{"compound": "Sc2HfCu2", "space_group": "P-3m1", "method": "DFT (LDA)", "D(E) averaged from about 0.2 eV below to about 0.2 eV above EF [states/eV per atom]": 1.173}
{"compound": "ordered SrLiSi0.5Ge0.5", "space_group": "P4mm", "method": "DFT-PBEsol", "lowest Γ-point phonon frequency excluding acoustic modes (imaginary reported as negative) [cm⁻¹]": 94.35}
{"compound": "ordered BeCdS0.5Te1.5", "space_group": "Pmm2", "system": "lattice parameters set to Be2Hg2STe3 values", "method": "PBEsol+D3(BJ)", "calculated energy band gap [eV]": 1.05}
{"compound": "ordered Sn0.75Ge0.25S", "space_group": "Pm", "method": "rev-vdW-DF2", "electron effective mass [m0]": 0.29}
{"compound": "Ti3N4", "space_group": "R-3m", "method": "DFT-r2SCAN", "remark": "doubtful", "lowest Γ-point phonon frequency excluding acoustic modes (imaginary reported as negative) [cm⁻¹]": -123.5}
{"compound": "ordered In0.75Al0.25Sb0.75As0.25", "space_group": "Cm", "system": "-1.5% uniaxial deformation along [100]", "method": "DFT-r2SCAN", "remark": "without LO-TO splitting", "maximum zone-center phonon frequency (no LO-TO splitting) [cm⁻¹]": 325}
{"compound": "Hf2TiS6", "space_group": "P-3m1", "system": "+1% biaxial strain in the (0001) plane", "method": "HSE06+D3", "calculated lowest direct bandgap [eV]": 1.446, "ΔE vs. the undeformed cell [meV atom⁻¹]": 2.072, "average of the two in-plane principal stresses (tension taken as positive) [GPa]": 1.671}
{"compound": "Sn5S2Se2Te", "space_group": "R3m", "method": "PET-OMat-S (machine-learned potential)", "c44 [GPa]": 9.62, "Poisson's ratio (Voigt–Reuss–Hill average)": 0.363, "polycrystalline longitudinal sound velocity [km s⁻¹]": 2.845, "vt (polycrystal) [km s⁻¹]": 1.319, "θD^el [K]": 146.0}